[SOGGA] Sr4ZnIn3 (P4/mmm), (110) surface, 13.9 Å film: density of states N(E) averaged over approximately E_F ± 0.2 eV = 0.768 states/eV per atom
[vdW-DF2] Ag6Cu (R-3): density of states N(E) averaged over approximately E_F ± 0.2 eV = 0.257 states/eV per atom
[r2SCAN] GdGa2 (P6/mmm), (11-20) slab, 4.2 Å thick layer: density of states N(E) averaged over approximately E_F ± 0.2 eV = 0.871 states/eV per atom, spin polarization near the Fermi level = -1.54 %, highest spin moment of any atom = 6.945 μ_B
[r2SCAN] HfZrSn (P-62m), (10-10) slab, 13.3 Å thick layer: density of states N(E) averaged over approximately E_F ± 0.2 eV = 0.778 states/eV per atom
[vdW-DF-cx] Nb5C2 (C2/c), (110) surface, 10.0 Å film: density of states N(E) averaged over approximately E_F ± 0.2 eV = 0.617 states/eV per atom
[LDA (VWN)] PdAuIn4 (P4/mmm), (101) slab, 14.9 Å thick layer: density of states N(E) averaged over approximately E_F ± 0.2 eV = 0.435 states/eV per atom
[PBEsol+SOC] FeCo3Ga2 (P4/mmm): density of states N(E) averaged over approximately E_F ± 0.2 eV = 0.496 states/eV per atom, highest spin moment of any atom = 2.767 μ_B, maximum absolute m_orb over all atomic sites = 0.050 μ_B
[r2SCAN+D3(BJ)] SrPt2GaGe (P4/nmm), (100) slab, 6.5 Å thick layer (remark: doubtful): density of states N(E) averaged over approximately E_F ± 0.2 eV = 0.378 states/eV per atom
[PBEsol] NaCd4As3 (R-3m), (11-20) slab, 11.1 Å thick layer: density of states N(E) averaged over approximately E_F ± 0.2 eV = 0.092 states/eV per atom
[PBEsol] Ca3PtAl3Sn2 (P-62m), (10-10) slab, 18.8 Å thick layer: density of states N(E) averaged over approximately E_F ± 0.2 eV = 0.482 states/eV per atom
[PBEsol] HfIr5Al4 (P4/mmm), (110) slab, 8.4 Å thick layer: density of states N(E) averaged over approximately E_F ± 0.2 eV = 0.608 states/eV per atom
[PBEsol] Fe4Co4PtNi (Amm2), (010) slab, 5.4 Å thick layer: density of states N(E) averaged over approximately E_F ± 0.2 eV = 1.202 states/eV per atom, spin polarization near the Fermi level = -65.66 %, highest spin moment of any atom = 2.973 μ_B
[r2SCAN] Ta2WMo3N4 (P4mm): density of states N(E) averaged over approximately E_F ± 0.2 eV = 0.284 states/eV per atom
[HISS] Zr5Rh4Cu (P4/mmm), (110) slab, 4.6 Å thick layer: density of states N(E) averaged over approximately E_F ± 0.2 eV = 0.621 states/eV per atom
[vdW-DF] AgZn4 (I4/mmm), (001) surface, 9.6 Å film (remark: doubtful): density of states N(E) averaged over approximately E_F ± 0.2 eV = 0.392 states/eV per atom
[PBEsol] SrMg2Rh (Cmcm), (001) slab, 12.0 Å thick layer: density of states N(E) averaged over approximately E_F ± 0.2 eV = 0.444 states/eV per atom